Calculated properties

MgO in Fm-3m, Re on Mg's site, charge +2, 3 unpaired electrons, no free-carrier scattering, 1e20 defects/cm³
functional: HSE06 (partly with r2SCAN force constants) + T-matrix and Boltzmann transport
remark: the same calculation in r2SCAN missed its lab check on dopants that give free carriers; the defect's scattering is probably a little low; leaves out scattering by the defect's spin or reorientation
κ_L reduction at 300 K: 34 %
extra thermal resistivity at T = 300 K: 9.4 m K/kW

clean Si(001)-2×1, band of the antisymmetric Ge-H stretch of GeH2 bonded to Ge (one mode per cell) at the reacting site after the step Ge2H6(g) → Ge2H5* + H* (at neighbouring atoms of two dimers in one row (bare Si and bare Ge)), 2.4 nm² cell
functional: rev-vdW-DF2
remark: the product may have lower forms
average bond length for the stretching mode: 1.539 Å

gaseous Rh(C5Me5)(cod), name: (1,5-cyclooctadiene)(pentamethylcyclopentadienyl)rhodium
functional: binary-encounter-Bethe (BEB) theory on G0W0 levels//ωB97X-D3(BJ)
remark: not checked against measurements
peak total electron-impact ionisation cross-section: 58.2 Å²
electron energy at the peak of the ionisation cross section: 70 eV

additional N atom in a-Ru80P20, single cell, highest saddle along the lowest-barrier percolating path, neighbours Ru at 1.87, 1.89, 1.95, 2.00 Å, no ZPE
functional: DFT-r2SCAN
remark: not checked against measurements; for H in metallic glasses such barriers are mostly above the measured ones; a learned potential made the glass
activation energy of permeability (per atom, from N2 gas): 1.81 eV
activation energy for diffusion Q_d: 1.46 eV

an O vacancy with added 2 H near the interface of Al2O3 on GaN(0001), 4.8 Å into the amorphous Al2O3 from interface 1, the Ga face, (0001), of GaN against Al2O3
functional: HISS
remark: one site in one model; not checked against measurements
binding energy of 2 H relative to free atoms (positive = bound), in charge state 0 before and after: 4.88 eV
energy to remove 2 H atoms to the free-atom limit, Fermi level at the bottom of the GaN conduction band: 4.88 eV

germanium dangling bond back-bonded to three germanium atoms near the interface of Al2O3 with Ge(001), 0.7 Å into the Ge from interface 1, the upper (001) face of Ge against Al2O3, total charge 0, reaction: Ge• + NH3 → Ge-NH2 + H
functional: DFT-HSE06
remark: one path at one site in one model; the bonds that change differ from those named; the released atom ends up bonded, not free; a carrier stays in the bands, so the reacting atoms have another charge; not checked against measurements
forward reaction barrier: 1.31 eV
activation energy of the reverse reaction: 1.68 eV
energy of reaction (final minus initial state): -0.37 eV

hydroxylated monoclinic HfO2(-111) with terminal and bridging OH densities of 2.3 and 2.3 nm⁻² respectively, band of the Ta-Cl stretch of Cl bonded to Hf and Ta (mixed with the Ta-Cl stretch of Cl bonded to Ta; one mode per cell) at the reacting site after the step O-H* + TaCl5 → O-TaCl4* + HCl, supercell cross-section 1.3 nm²
functional: r2SCAN+rVV10
remark: the product may have lower forms
average bond length for the stretching mode: 2.438 Å
Cartesian interatomic force constant along the bond: 6.5 eV/Å²

(101)-oriented alpha-cristobalite SiO2 with a silanol number of 4.9 OH/nm2 (all single silanols), reaction In-O-H* + Sn(NMe2)4 → In-O-Sn(NMe2)3* + HNMe2 (next cycle's ligand exchange; following O-H* + InMe3 → O-InMe2* + CH4 and then O-InMe2* + H2O → O-InMe(OH)* + CH4 and then O-InMe(OH)* + H2O → O-In(OH)2* + CH4; the grafted In is bonded to one O and one OH of the surface), slab area 1.63 nm² per cell
functional: r2SCAN+rVV10
remark: the starting surface has a lower form
position of the slab's highest filled level on the vacuum scale following the reaction and release of any volatile product: -5.19 eV
vacuum-aligned lowest empty level of the slab after reaction and purge of any gaseous product: -1.93 eV
Δμ_z per cell (z outward, surface after the step minus surface before, any gaseous product removed): 0.73 e Å